Computed values

## Rb2MgHgF6 [Fm-3m]
mBEEF results
volume: 16.1 Å³ per atom